Calculated properties

With r2SCAN+rVV10, we obtain for a substrate-free film of 6 cation layers cut parallel to (10-10) from a wurtzite-type ZnO crystal (P63mc) (2×1 lateral cell (34 Å²), no adsorbates, 1 substitutional Be at Zn sites, dopants in the film centre) (remark: not checked against measurements) a solution energy (taking up wurtzite BeO and giving off wurtzite ZnO) of 0.469 eV per Be and a magnitude of the change on doping in the vacuum-level step of 0.08 eV.
Calculations on the reaction RhF6* → RhF5* + F* on Si-terminated MnP-type RhSi(011) (axes b < a < c) precovered with 7.6 I per nm² (1.58 nm² cell) with harmonic transition-state theory on r2SCAN+rVV10//rev-vdW-DF2 (remark: the same calculation in rev-vdW-DF2 missed its lab check on clean surfaces' barriers; the layer rearranges into a higher form than its reference, and a lower one may exist; may be too fast, as any rise to the separated fragments isn't counted) yield a log10 of the forward rate constant in s⁻¹ (200 °C) of 9.6, a log10 of the forward rate constant in s⁻¹ (300 °C) of 10.2 and a log10 of the forward rate constant in s⁻¹ (400 °C) of 10.5.
With DD-PBE0 on HSE06 geometries, we obtain for a La dopant on a Hf site neighboring a C dopant on an O site in HfZrO4 [Pc] (polar orthorhombic phase, Hf and Zr in alternate (001) planes, charge 0, spin 1/2, on the O site with 2 Hf and 2 Zr at a mean 2.19 Å, about C1 symmetry, nucleus: Zr with 6 O at 2.05 to 2.18 Å and 1 C at 2.59 Å, 2.59 Å from the atom with the most spin) (remark: this charge is never the stable one; the isotropic part is numerically unsure by about 3 MHz; the isotropic part lacks core polarization) an isotropic ⁹¹Zr hyperfine coupling a of -33.5 MHz.
Calculations on CH3CH(CH3)OH* → CH3CH(CH2)OH* + H* on Ru(0001) with 1.3 2,3-dimethylbutadiene molecules per nm² preadsorbed (1.59 nm² cell, dmbd: 2,3-dimethylbutadiene) with rev-vdW-DF2 (remark: this method missed its lab check on clean surfaces' barriers; any barrier to entering the layer is left out) yield an energy of the transition state relative to the gas-phase reactant of -0.04 eV.
Calculations on an extra Al atom in amorphous GeS2 (mean over cells' lowest sites) with PBEsol on r2SCAN geometries (remark: not checked against measurements; a learned potential made the glass; the guest binds to a flaw of the glass in some cells; charge or spin leaves the guest in some cells; a charge between them is left out, as it didn't stay on the guest; inside a band) yield a transition level above valence band (+3/+1) of -0.50 eV.
With CCSD(T) with measured sublimation enthalpies and rev-vdW-DF2's formation energy of the solid, we obtain for the reaction 1/2 [RuCl2(CO)3]2(g) + 5/3 Al(C2H5)3(g) → RuAl(s) + 2/3 AlCl3(g) + 5 C2H4(g) + 3 CO(g) + 5/2 H2(g) a reaction enthalpy at 298 K of 2.54 eV.
With HSE06 on r2SCAN geometries, we obtain for an H atom (of a hydroxyl; nearest O at 1.003 and 1.65 Å; its O has Zn at 2.02 Å (which has 4 O), In at 2.15 Å (6 O), In at 2.26 Å (6 O)) at interstitial H (charge +1; as a hydroxyl; nearest metals Zn at 2.2 Å, Zn at 2.5 Å, In at 2.6 Å, In at 2.6 Å and In at 2.8 Å) in amorphous In-Zn oxide (In:Zn = 1:2) (remark: such values missed their lab check, which had only other elements; a learned potential made the glass) a quadrupole coupling C_Q of ²H of 0.186 MHz and a field-gradient asymmetry η of 0.06.
With r2SCAN+rVV10, we obtain for the band of the Ir-O stretch of O bonded to Ir and Mo (one mode per cell) at the reacting site after the step MoOCl4 → MoOCl3* + Cl* on adsorbate-free Ir(111) (cell area 1.0 nm²) (remark: not checked against measurements; the product may have lower forms) an infrared intensity (per cell, field normal to the surface) of 9.0 km/mol.
With r2SCAN + transition-state theory, we obtain for H interstitial in amorphous In-W-O (In:W = 5:1) (site average) (remark: a learned potential made the glass; not checked against measurements; leaves out hops that are too fast for the theory, which lowers the mean) a log10 of the lowest-barrier hop's rate per second (charge +1, the proton moves to another O, at 250 °C) of 5.8 and a log10 of the lowest-barrier hop's rate per second (charge +1, the proton moves to another O, at 400 °C) of 7.3.
With B3LYP-D4/C-PCM, we obtain for the second transition state in the aqueous oxidation of the Ge-Ge bond of GeH(GeH3)(OH)-GeH3 (a cluster model of germanium) by H2SO5 (3 further explicit waters, etchant at 1 mol/L, its parts already together, multistep oxidation; at this point: H transfer) a Ge-Ge distance (bond to the leaving group) of 2.442 Å and a magnitude of the imaginary frequency of 324 cm-1.
With HSE06 on r2SCAN+rVV10 geometries, we obtain for polar orthorhombic Hf0.5Zr0.5O2 (space group Pca2_1) with 6.25% of the cations replaced by Mg and 12.5% by Nb (zero stress, single Hf13Zr13Nb4Mg2O64 SQS, homogeneous polarization switching via Pbcm, O ions crossing the cation planes) (remark: not checked against measurements) a switching barrier of 172.1 meV per formula unit.
With HSE06 hybrid DFT, we obtain for S on N's site next to a vacancy of N in BN [F-43m] (in the lowest form on its migration path) (remark: the pair may not be bound; not checked against measurements) a relaxation volume (charge +2, Fermi level at the valence band top) of 8.4 Å³ and a relaxation volume (charge +2, Fermi level at the conduction band bottom) of 9.4 Å³.
With DFT (PBEsol), we obtain for Cu diffusion along the Σ7(321)[-111] STGB in fcc Rh (remark: the same calculation in r2SCAN missed its lab check) a segregation energy from its most stable site in bulk Rh (negative if bound) of -0.26 eV.
With B3LYP-D4/C-PCM with 12 explicit outer waters, we obtain for [Hf(C2H4NO2)2(OH)4]²⁻(aq) (pentagonal bipyramidal, singlet, ligand bound by 2 amine N and 1 carboxyl O; ligand, in any protonation state: glycinate) a mean bond length from Hf to the ligand's carboxyl O of 2.256 Å, a mean bond length from Hf to the ligand's amine N of 2.417 Å, a mean bond length from Hf to hydroxide of 2.101 Å, a number of hydrogen bonds donated to the outer waters of 1 and a number of hydrogen bonds accepted from the outer waters of 11.
Calculations on the nearest metal to an H on metal at an O vacancy holding one H (charge +1) in amorphous GaZnO_x (Ga/Zn = 1/1) with LAK ΔSCF on r2SCAN geometries (remark: not checked against measurements; a learned potential made the glass; some sites include a lasting rearrangement of the glass) yield a scatter (1σ) of the core-level Zn 2p binding-energy shift (over 10 sites where that is Zn) of 0.26 eV.
With ωB97M-V//ωB97X-D3(BJ), we obtain for an intermediate of the gas-phase ligand exchange In(C2H5)2Cl + Zn(C2H5)2 → In(C2H5)3 + Zn(C2H5)Cl (singlet, with both the old and the new bonds, off the path) (remark: not checked against measurements) an enthalpy at 298 K relative to the separated reactants of -60.8 kJ/mol.